{"compound": "Cs₂AgInCl₄F₂", "space_group": "I4/mmm", "method": "DFT-PBEsol", "remark": "doubtful: the cell and its end members may not have kept one structure", "alloy formation enthalpy from the Fm3̄m parent compounds Cs₂AgInCl₆ and Cs₂AgInF₆ [meV/atom]": 22.70}
{"compound": "Cs2AgInCl2F4", "space_group": "I4/mmm", "method": "DFT-r2SCAN", "remark": "doubtful: the cell and its end members may not have kept one structure", "alloy formation enthalpy from the Fm3̄m parent compounds Cs₂AgInCl₆ and Cs₂AgInF₆ [meV/atom]": 51.85}